According to HSE06, an added S atom (bonded to 1 H at 1.34 Å and 1 Si at 2.12 Å with an angle of 100°; 0.7 Å into the amorphous SiO2 from the interface) at a Si dangling bond (backed by three Si, a model of the Pb1 centre) with added SH (charge 0; 0.4 Å into the amorphous SiO2 from the interface) in a stack of SiO2-covered Si(001) (remark: one small model of the interface) has a ground-state intrinsic atomic orbital charge q_IAO of S of -0.27 e.

At the HSE06 on HSE06+D3(BJ) geometries level, an S atom (bonded to 3 Mo at 2.38 to 2.40 Å; 3.2 Å from the defect's centre; 1.5 Å into the monolayer MoS2 from the interface) at an O dangling bond (backed by one Al) (charge -1; 1.3 Å into the amorphous Al2O3 from the interface) in a stack of amorphous Al2O3 on monolayer MoS2 (remark: one small model of the interface) shows a ground-state intrinsic atomic orbital charge q_IAO of S of -0.18 e.